| Formula | Case | Theory | Remark | ΔG° at 25 °C [kJ/mol] |
|---|---|---|---|---|
| aqueous conversion of [Hf(C2H4NO2)(OH)3(H2O)2] (distorted pentagonal bipyramidal, singlet, ligand bound by 1 O on N and 1 carbonyl O, protonated at amide N) to [Hf(C2H4NO2)(OH)3] (trigonal bipyramidal, singlet, ligand bound by 1 O on N and 1 carbonyl O, protonated at amide N) | balanced by liquid water; ligand, in any protonation state: acetohydroxamate | PBE0-D3(BJ)/SMD//B3LYP-D4 with no outer waters | not checked against measurements | -15.0 |
| the aqueous conversion of [Zr(C2H4NO2)2(OH)2(H2O)] (capped octahedral, singlet, ligand bound by 2 amine N and 2 carboxyl O) to [Zr(C2H4NO2)(C2H5NO2)(OH)3(H2O)] (octahedral, singlet, ligand bound by 2 carboxyl O, protonated at amine N) | balanced by liquid water; ligand, in any protonation state: glycinate | ωB97M-V/SMD//B3LYP-D4 with no outer waters | not checked against measurements | 14.1 |
| aqueous conversion of [La(NH3)(OH)(H2O)7]²⁺ (tricapped trigonal prismatic, singlet) to [La(NH3)(OH)(H2O)6]²⁺ (square antiprismatic, singlet) | any H2O consumed or released counted as liquid water | ωB97M-V/SMD//B3LYP-D4 with no outer waters | not checked against measurements | -10.4 |
| aqueous conversion of [Hf(C2O4)(OH)3(H2O)]⁻ (distorted octahedral, singlet, ligand bound by 2 carboxyl O) to [Hf(C2O4)(OH)3(H2O)2]⁻ (pentagonal bipyramidal, singlet, ligand bound by 2 carboxyl O) | balanced by liquid water; ligand, in any protonation state: oxalate | LC-ωPBE-D3(BJ)/SMD//B3LYP-D4 with no outer waters | not checked against measurements | 28.3 |
| aqueous conversion of [Ti(C2H5NO2)(OH)3(H2O)2]⁺ (distorted octahedral, singlet, ligand bound by 1 carboxyl O, protonated at amine N) to [TiO(C2H5NO2)(OH)(H2O)2]⁺ (square pyramidal, singlet, ligand bound by 1 carboxyl O, protonated at amine N) | balanced by liquid water; ligand, in any protonation state: glycinate | LC-ωPBE-D3(BJ)/SMD//B3LYP-D4 with no outer waters | not checked against measurements | -1.1 |
| aqueous conversion of [Ru(HO2)(OH)(H2O)4]²⁺ (octahedral, triplet, ligand bound by 1 O, protonated at O) to [Ru(HO2)(OH)(H2O)4]²⁺ (octahedral, singlet, ligand bound by 1 O, protonated at O) | ligand, in any protonation state: peroxide | ωB97M-V/SMD//B3LYP-D4 with no outer waters | not checked against measurements | 3.7 |
| aqueous conversion of [Hf(HPO4)(H2O)6]²⁺ (dodecahedral, singlet, ligand bound by 2 phosphoryl O, protonated at phosphoryl O) to [Hf(H2PO4)(OH)(H2O)5]²⁺ (pentagonal bipyramidal, singlet, ligand bound by 1 phosphoryl O, protonated at phosphoryl O ×2) | balanced by liquid water; ligand, in any protonation state: phosphate | ωB97M-V/SMD//B3LYP-D4 with 12 explicit outer waters and a learned potential's vibrations | not checked against measurements; unsure by about 10 kJ/mol | 4.0 |
| aqueous conversion of [CuI(H2O)4]⁺ (square pyramidal, doublet) to [CuI(H2O)5]⁺ (octahedral, doublet) | any H2O consumed or released counted as liquid water | LC-ωPBE-D3(BJ)/SMD//B3LYP-D4 with no outer waters | not checked against measurements | 7.3 |
| aqueous conversion of [Bi(C2H8N2)(H2O)5]³⁺ (distorted pentagonal bipyramidal, singlet, ligand bound by 2 amine N) to [Bi(C2H8N2)(H2O)4]³⁺ (octahedral, singlet, ligand bound by 2 amine N) | balanced by liquid water; ligand, in any protonation state: ethylenediamine | ωB97M-V/SMD//B3LYP-D4 with no outer waters | not checked against measurements | 4.8 |
| the aqueous conversion of [Ca(H3SiO4)(H2O)6]⁺ (pentagonal bipyramidal, singlet, ligand bound by 1 O, protonated at O ×3) to [Ca(H3SiO4)(H2O)7]⁺ (square antiprismatic, singlet, ligand bound by 1 O, protonated at O ×3) | balanced by liquid water; ligand, in any protonation state: silicate | ωB97M-V/SMD//B3LYP-D4 with no outer waters | not checked against measurements | 8.0 |
| aqueous conversion of [Ni(CHO2)(H2O)5]⁺ (octahedral, triplet, ligand bound by 1 carboxyl O) to [Ni(CHO2)(H2O)4]⁺ (octahedral, triplet, ligand bound by 2 carboxyl O) | balanced by liquid water; ligand, in any protonation state: formate | r2SCAN-D4/SMD//B3LYP-D4 with no outer waters | not checked against measurements | 14.4 |
| aqueous conversion of [Co(HO2)(H2O2)(O2)(H2O)3] (octahedral, quintet, ligand bound by 2 O and 1 OH, protonated at O ×2 and coordinated O) to [Co(HO2)3(H2O)3] (octahedral, singlet, ligand bound by 3 O, protonated at O ×3) | balanced by liquid water; ligand, in any protonation state: peroxide | LC-ωPBE-D3(BJ)/SMD//B3LYP-D4 with no outer waters | not checked against measurements; a ligand is largely a radical, so the oxidation state is only formal | 42.2 |
| the aqueous conversion of [VO2(H2PO4)(H2O)3] (distorted octahedral, singlet, ligand bound by 1 phosphoryl O, protonated at phosphoryl O ×2) to [VO(H2PO4)(OH)2] (tetrahedral, singlet, ligand bound by 1 phosphoryl O, protonated at phosphoryl O ×2) | balanced by liquid water; ligand, in any protonation state: phosphate | ωB97M-V/SMD//B3LYP-D4 with no outer waters | not checked against measurements | -19.2 |
| aqueous conversion of [Ru(NH2OH)3(H2O)3]³⁺ (octahedral, doublet, ligand bound by 2 O on N and 1 amine N, protonated at O on N and amine N ×2) to [Ru(NH2OH)3(H2O)3]³⁺ (octahedral, doublet, ligand bound by 1 O on N and 2 amine N, protonated at O on N ×2 and amine N) | ligand, in any protonation state: hydroxylamine | ωB97M-V/SMD//B3LYP-D4 with 12 explicit outer waters and a learned potential's vibrations | not checked against measurements; unsure by about 10 kJ/mol | 23.0 |
| aqueous conversion of [ZrCl(OH)(H2O)6]²⁺ (dodecahedral, singlet) to [ZrCl(OH)(H2O)4]²⁺ (octahedral, singlet) | any H2O consumed or released counted as liquid water | PBE0-D3(BJ)/SMD//B3LYP-D4 with no outer waters | not checked against measurements | -2.3 |
| aqueous conversion of [Ni(C7H4O3)(H2O)4] (octahedral, triplet, ligand bound by 1 carboxyl O and 1 phenolic O) to [Ni(C7H4O3)(H2O)3] (square pyramidal, triplet, ligand bound by 1 carboxyl O and 1 phenolic O) | balanced by liquid water; ligand, in any protonation state: salicylate | LC-ωPBE-D3(BJ)/SMD//B3LYP-D4 with no outer waters | not checked against measurements | 12.1 |
| aqueous conversion of [Co(OH)3(H2O)3] (octahedral, singlet) to [Co(OH)3(H2O)2] (trigonal bipyramidal, quintet) | any H2O consumed or released counted as liquid water | ωB97M-V/SMD//B3LYP-D4 with 12 explicit outer waters and a learned potential's vibrations | not checked against measurements; unsure by about 10 kJ/mol | 26.0 |
| aqueous conversion of [Ga(C2H8N2)2(H2O)2]³⁺ (octahedral, singlet, ligand bound by 4 amine N) to [Ga(C2H9N2)2(OH)2(H2O)]³⁺ (trigonal bipyramidal, singlet, ligand bound by 2 amine N, protonated at amine N ×2) | balanced by liquid water; ligand, in any protonation state: ethylenediamine | ωB97M-V/SMD//B3LYP-D4 with no outer waters | not checked against measurements | 33.1 |
| aqueous conversion of [WO2(C2H4NO2)(OH)2]⁻ (distorted octahedral, singlet, ligand bound by 1 amine N and 1 carboxyl O) to [WO3(C2H4NO2)]⁻ (trigonal bipyramidal, singlet, ligand bound by 1 amine N and 1 carboxyl O) | balanced by liquid water; ligand, in any protonation state: glycinate | ωB97M-V/SMD//B3LYP-D4 with no outer waters | not checked against measurements | 19.0 |
| aqueous conversion of [Sn(C5H7O2)(OH)3(H2O)] (distorted octahedral, singlet, ligand bound by 2 carbonyl O) to [Sn(C5H7O2)(OH)3] (trigonal bipyramidal, singlet, ligand bound by 2 carbonyl O) | balanced by liquid water; ligand, in any protonation state: acetylacetonate | r2SCAN-D4/SMD//B3LYP-D4 with no outer waters | not checked against measurements | 18.7 |
| aqueous conversion of [In(C3H4N2)(H2O)5]³⁺ (octahedral, singlet, ligand bound by 1 ring N, protonated at ring N) to [In(C3H4N2)(H2O)6]³⁺ (pentagonal bipyramidal, singlet, ligand bound by 1 ring N, protonated at ring N) | balanced by liquid water; ligand, in any protonation state: imidazole | LC-ωPBE-D3(BJ)/SMD//B3LYP-D4 with no outer waters | not checked against measurements | 25.0 |
| aqueous conversion of [Ce(C2O4)(OH)(H2O)4] (distorted capped trigonal prismatic, doublet, ligand bound by 2 carboxyl O) to [Ce(C2O4)(OH)(H2O)3] (octahedral, doublet, ligand bound by 2 carboxyl O) | balanced by liquid water; ligand, in any protonation state: oxalate | LC-ωPBE-D3(BJ)/SMD//B3LYP-D4 with no outer waters | not checked against measurements; a structure keeps a stray imaginary mode | 6.5 |
| formation of trigonal-bipyramidal [Ga(OH)2(H2O)3]⁺(aq) from octahedral [Ga(OH)2(H2O)4]⁺(aq) (both singlets) | any H2O consumed or released counted as liquid water | PBE0-D3(BJ)/SMD//B3LYP-D4 with no outer waters | not checked against measurements | -4.4 |
| aqueous conversion of [Zn(HO2)(H2O)5]⁺ (octahedral, singlet, ligand bound by 1 O, protonated at O) to [Zn(H2O2)(OH)(H2O)4]⁺ (octahedral, singlet, ligand bound by 1 OH, protonated at O and coordinated O) | balanced by liquid water; ligand, in any protonation state: peroxide | ωB97M-V/SMD//B3LYP-D4 with 12 explicit outer waters and a learned potential's vibrations | not checked against measurements; unsure by about 10 kJ/mol | 9.0 |